Calculated properties

1. monoclinic strontium cobalt titanium oxide Sr<sub>2</sub>CoTi<sub>2</sub>O<sub>7</sub> (space group C2/c): r2SCAN+U density 4.57 g/cm³
2. orthorhombic silver tin telluride Ag<sub>2</sub>SnTe<sub>3</sub> (space group Imm2): DFT (r2SCAN) density 5.91 g/cm³, formation energy with respect to competing phases -3 meV per atom, cohesive energy E<sub>c</sub> 2.79 eV per atom, DOS at E<sub>F</sub> 0.087 per eV per atom
3. Na2PdI4 (space group P21/m), treated as non-magnetic: r2SCAN+rVV10 density 4.31 g/cm³, cohesive energy E<sub>c</sub> 2.65 eV per atom
4. tetragonal Cl1 Cr1 Se1 (space group I4<sub>1</sub>md): DFT (r2SCAN) density 4.21 g/cm³, cohesive energy E<sub>c</sub> 3.59 eV per atom
5. monoclinic strontium ruthenium technetium oxide Sr<sub>2</sub>RuTcO<sub>6</sub> (space group P2<sub>1</sub>/c): DFT (r2SCAN) density 6.37 g/cm³, formation energy with respect to competing phases 12 meV per atom, cohesive energy E<sub>c</sub> 5.55 eV per atom, DOS at E<sub>F</sub> 0.20 per eV per atom
6. orthorhombic cesium bismuth telluride Cs<sub>3</sub>BiTe<sub>4</sub> (space group Cmc2<sub>1</sub>): DFT (PBE) density 4.51 g/cm³, cohesive energy E<sub>c</sub> 2.44 eV per atom
7. monoclinic calcium manganese nitride Ca<sub>2</sub>MnN<sub>3</sub> (space group C2/c): DFT (PBE) density 2.59 g/cm³, formation energy with respect to competing phases 158 meV per atom, cohesive energy E<sub>c</sub> 4.60 eV per atom
8. Na2S (space group P4/nmm): DFT (r2SCAN) density 1.99 g/cm³, formation energy with respect to competing phases 78 meV per atom, cohesive energy E<sub>c</sub> 2.90 eV per atom [measured: Na2S (Fm-3m): density 1.856 g/cm³ (293 K), cohesive energy 2.94 eV per atom (heats of formation)]
9. trigonal Cr-Mn-Fe compound CrMnFe<sub>2</sub> (space group P-3m1), spin polarisation off: DFT (PBE) density 8.48 g/cm³, cohesive energy E<sub>c</sub> 4.33 eV per atom, DOS at E<sub>F</sub> 1.10 per eV per atom
10. tetragonal barium iron ruthenium oxide Ba<sub>3</sub>FeRuO<sub>7</sub> (space group I4mm): DFT (r2SCAN) density 6.48 g/cm³, formation energy with respect to competing phases 29 meV per atom, cohesive energy E<sub>c</sub> 5.37 eV per atom, DOS at E<sub>F</sub> 0.09 per eV per atom
11. monoclinic As2 Bi1 I3 Te3 (space group C2/m): r2SCAN+rVV10 density 5.38 g/cm³, formation energy with respect to competing phases 73 meV per atom, cohesive energy E<sub>c</sub> 2.44 eV per atom
12. orthorhombic thallium zinc chloride TlZnCl<sub>3</sub> (space group Cmcm): r2SCAN+rVV10 density 5.39 g/cm³, cohesive energy E<sub>c</sub> 2.93 eV per atom